Crystal, Space group, Method, Remark, Result, lab value
LiTiP2Se6, #146, r2SCAN+rVV10, the magnetic order is undecided, magnetic moment per atom 0.10 μB/atom, -
chromium sulfide (CrS), #63, r2SCAN+rVV10, -, ΔHf -0.82 eV atom⁻¹, CrS (α): formation enthalpy = -155.65 kJ/mol (298 K)